Simulation summary

Ru substituting for Ni at the (101) twin boundary in MnP-type NiSi (one solute atom per 1.01 nm²) was studied in r2SCAN (remark: not checked against measurements), where its E_seg,min (from a substitutional site in bulk NiSi, negative if bound) equals 0.12 eV.